Crystal  Symmetry  Case  Functional  Remark  N(E) within ~0.2 eV of EF [states/eV per atom]
Zr3NbTe8  R-3m  two-dimensional (2D) nanosheet, 1 layer  DFT (LDA)  doubtful  0.269